## Cu4Na2K2TeSe3 (Cm, #8)
HSE06 results
calculated density: 4.378 g/cm3
mean nearest-neighbour distance: 2.704 Å
lattice parameter a: 19.48 Å
b-axis lattice constant: 4.245 Å
lattice parameter c: 7.355 Å
conventional unit cell angle β: 112.1 degrees

## BiTiLaO6 (P312, #149)
HSE06 results
calculated density: 6.393 g/cm3
mean nearest-neighbour distance: 2.035 Å
lattice parameter a: 5.334 Å
lattice parameter c: 5.184 Å
⟨dNN⟩ (Ti site, 6-fold coordination): 1.967 Å